Calculated properties

With r2SCAN, we obtain for Ba3InO (Pm-3m) a formation energy of -1.40 eV per atom.
Calculations on Y15ZrSi16 (Cmm2, no. 35) with r2SCAN yield a magnetic moment of 0.00 μB per atom.
Calculations on CdIn2GeN4 (I-42m, no. 121) with r2SCAN yield a magnetic moment of 0.00 μB per atom.
Calculations on MgSn(SO4)3 (R3, no. 146) (spin polarization neglected) with r2SCANh yield a formation energy of -1.74 eV per atom.
Calculations on the (001) TiNi6Zn5 surface (P2/m, no. 10) (sites: 1) with RPA, on RPBE's structures yield an adsorption energy of H in the RPA of -0.55 eV, an adsorption energy of S in the RPA of -1.77 eV and an adsorption energy of H less that of S in the RPA of 1.21 eV.
With r2SCAN+rVV10, we obtain for RbWOBr4 (C2/m) a barrier to sliding of 4.46 meV/Å² and a barrier to sliding, at the harder gap if there are two of 4.46 meV/Å².
Calculations on BaLa7Y24O48 (P-1) with HSE06 yield a volume of 15.7 Å³ per atom.
Calculations on the (001) surface of Ag2MgSiTe4 (I-42m) with the study of adsorption in HSE06+D4 (starting from r2SCAN+rVV10's structures) yield an adsorption energy of H by HSE06+D4 of 0.85 eV.